DFT results

crystal	symmetry	system	functional	electron effective mass [mₑ]
ordered Sn0.5Si0.5C4	No. 1	P1 order with 80% unlike pairs	GFN1-xTB (tight binding)	0.98
WSSe	No. 8	+1.6% biaxial strain in the (100) plane, other dimensions held	GFN1-xTB (tight binding)	0.66